formula & space group & functional & average volume per atom [Å3/atom] \\
\hline
monoclinic Rb$_3$Na$_3$CrBr$_8$ & #12 & r2SCAN+U+rVV10 & 32.9 \\
tetragonal YMnIrSi$_2$ & #119 & r²SCAN & 16.3 \\
LiPb2InO6 & R3 & r²SCAN & 12.8 \\
orthorhombic BaInSn$_3$ & #63 & r²SCAN & 32.0 \\
rhombohedral Li$_2$AgLaCl$_6$ & #146 & r²SCAN & 23.5 \\
triclinic In$_4$Ga$_2$Bi$_3$ & #2 & r2SCAN+rVV10 & 26.9 \\
tetragonal Co$_3$RuIr$_{12}$ & #123 & r²SCAN & 13.7 \\
monoclinic Na$_2$Li$_2$MnO$_4$ & #12 & r2SCAN+U & 10.5 \\